Calculated properties

| compound | system | method | remark | surface energy σ [J/m²] |
|---|---|---|---|---|
| orthorhombic BaCl2 | (010) slab, 4.7 Å slab | rSCAN | doubtful: it includes the strain energy of another functional's geometry | 0.2 |